Calculated properties

Crystal & Symmetry & Method & Volume [Å³ per atom] \\
\hline
Pd$_2$MnNb & P4/mmm & r²SCAN & 15 \\